Calculated properties

PdAgNaCl6 [P42nm, no. 102] was studied in r²SCAN, where its electron mass m* in the basal (ab) plane equals 0.62 m_0 and its me* along c equals 16 m_0.

YLaK2S4 [P2/m, no. 10] was studied in r²SCAN+rVV10, where its electron effective mass along a direction 6° from [100] equals 0.59 m_0, its me* along b equals 0.63 m_0 and its effective electron mass at 6° to the ab-plane normal equals 0.81 m_0.